Q: What does transition-state theory on rev-vdW-DF2//r2SCAN+rVV10 give for the reaction C-H* + RuO4 → C-(RuO4·H)* at a full inhibitor layer of butyltrihydroxysilane (bound by Si(nBu)(OH)3 → SiC4H11O3* + H*; 2.8 per nm²) on methylated amorphous SiO2 with 2.8 × 10¹⁴ Si-CH3/cm² and 1.4 × 10¹⁴ OH/cm² (SiOCH model) (at a gas pressure of 10 Pa, in a 1.45 nm² simulation cell) (remark: not checked against measurements; an unconfirmed saddle; one patch of a glass that a learned potential made; the slab may have a lower form; with estimated vibrations)?
A: The log k (base 10, k in s⁻¹) for the surface reaction from the adsorbed state at 250 °C is -1.9.

Task: estimate the transition-state theory on optB88-vdW//r2SCAN+rVV10 result for the reaction O-H* + Mo(NtBu)2(NMe2)2 → O-Mo(NtBu)(NHtBu)(NMe2)2* (Mo(NtBu)2(NMe2)2 = bis(tert-butylimido)bis(dimethylamido)molybdenum) on β-Si3N4(0001) with surface group densities of 6.0 nm⁻² (OH) and 6.0 nm⁻² (NH) (at a gas pressure of 10 Pa, in a 1.50 nm² simulation cell) (remark: r2SCAN+rVV10 missed its lab check on sticking probabilities; a lower path may exist; the slab has a lower form; with estimated vibrations).
Answer: log k (base 10, k in s⁻¹) for the surface reaction from the adsorbed state at 250 °C 6.4

Q: What does transition-state theory on rev-vdW-DF2//r2SCAN+rVV10 give for the reaction O-H* + HfCl4 → O-HfCl3* + HCl at a full inhibitor layer of acetylacetone (enol) (bound by Hacac + OH* → C5H7O2* + H2O; 3.6 per nm²) on amorphous Al2O3 with 7.2 OH per nm² (1.11 nm² cell, gas at 10 Pa) (remark: not checked against measurements; one patch of a glass that a learned potential made; the slab has a lower form; with estimated vibrations)?
A: The log k (base 10, k in s⁻¹) for the surface reaction from the adsorbed state at 250 °C is -9.4.

Task: estimate the transition-state theory on optB88-vdW//r2SCAN+rVV10 result for the reaction Hthd → thd* + H* (by O-H scission; Hthd = 2,2,6,6-tetramethyl-3,5-heptanedione (enol)) on bare W(110) (1.48 nm² cell, gas at 10 Pa) (remark: r2SCAN+rVV10 missed its lab check on sticking probabilities; with estimated vibrations).
Answer: log k (base 10, k in s⁻¹) for the surface reaction from the adsorbed state at 250 °C 5.2

Task: estimate the transition-state theory on rev-vdW-DF2//r2SCAN+rVV10 result for the reaction EtOH → OEt* + H* (by O-H scission; EtOH = ethanol) on OH-terminated amorphous HfO2 (6.7 OH nm⁻²) (at a gas pressure of 10 Pa, in a 1.19 nm² simulation cell) (remark: this method missed its lab check on sticking probabilities; one patch of a glass that a learned potential made; with estimated vibrations).
Answer: log k (base 10, k in s⁻¹) for the surface reaction from the adsorbed state at 250 °C 8.8

Task: estimate the transition-state theory on optB88-vdW//r2SCAN+rVV10 result for the reaction HfCp(NMe2)3 → Hf(C5H5)(NMe2)2* + NMe2* (HfCp(NMe2)3 = (cyclopentadienyl)tris(dimethylamido)hafnium) at a full inhibitor layer of 3-hexyne (bound by hexyne → C6H9* + ½ H2; 3.2 per nm²) on Ru(0001) (clean surface) (at a gas pressure of 10 Pa, in a 1.57 nm² simulation cell) (remark: not checked against measurements; from a constrained structure, not a true saddle; the inhibitors move aside, over an unknown barrier; with estimated vibrations).
Answer: log k (base 10, k in s⁻¹) for the surface reaction from the adsorbed state at 250 °C -26.8